Simulation summary

formula & method & remark & n at 1550 nm \\
\hline
non-crystalline As50Se50 & r2SCAN with HSE06's shift & a learned potential made the glass & 3.058 \\
non-crystalline Te64Sb25Ge11 & r2SCAN with HSE06's shift & a learned potential made the glass & 4.910 \\
amorphous Ge24P14Te33Se29 & r2SCAN with HSE06's shift & a learned potential made the glass & 3.323 \\
non-crystalline Te48Ge35As17 & r2SCAN with HSE06's shift & a learned potential made the glass & 4.376 \\
non-crystalline Ge10Se90 & r2SCAN with HSE06's shift & a learned potential made the glass & 2.584 \\
amorphous Sb38Ge19Ag13Te30 & r2SCAN with HSE06's shift & a learned potential made the glass & 5.673 \\
non-crystalline Se64Sb22Ge14 & r2SCAN with HSE06's shift & a learned potential made the glass & 2.867 \\
non-crystalline Se59Ga30Sb11 & r2SCAN with HSE06's shift & a learned potential made the glass & 2.782 \\
non-crystalline Se44Ge25Sb17Te14 & r2SCAN with HSE06's shift & a learned potential made the glass & 3.353 \\
amorphous As30Si30Se40 & r2SCAN with HSE06's shift & a learned potential made the glass & 2.557 \\
non-crystalline S36Te34Si30 & r2SCAN with HSE06's shift & a learned potential made the glass & 2.305 \\
non-crystalline Te59Se30As11 & r2SCAN with HSE06's shift & a learned potential made the glass & 4.506 \\